Calculated properties

[r2SCAN+rVV10 shifted to the HSE06 gap] C6H14Cl4N4 (#58): n_∞ = 1.76, clamped-ion dielectric permittivity ε(∞) = 3.11, real part of the complex refractive index at 589 nm = 1.80, birefringence in the long-wavelength limit = 0.145, birefringence at a wavelength of 589 nm = 0.161, Abbe number = 32
[r2SCAN shifted to the HSE06 gap] TcMnCa2N4 (#59): n_∞ = 3.29, clamped-ion dielectric permittivity ε(∞) = 10.8, real part of the complex refractive index at 589 nm = 3.28, birefringence in the long-wavelength limit = 0.288, birefringence at a wavelength of 589 nm = 1.075, E_onset (direct absorption, α = 1/μm) = 1.21 eV
[r2SCAN shifted to the HSE06 gap] BiLa2NaO6 (#14): n_∞ = 2.03, clamped-ion dielectric permittivity ε(∞) = 4.11, real part of the complex refractive index at 589 nm = 2.08, birefringence in the long-wavelength limit = 0.043, birefringence at a wavelength of 589 nm = 0.044, Abbe number = 26
[r2SCAN shifted to the HSE06 gap+SOC] MgCaTl2Br6 (#148): n_∞ = 1.98, clamped-ion dielectric permittivity ε(∞) = 3.91, real part of the complex refractive index at 589 nm = 2.04, birefringence in the long-wavelength limit = 0.041, birefringence at a wavelength of 589 nm = 0.046, Abbe number = 21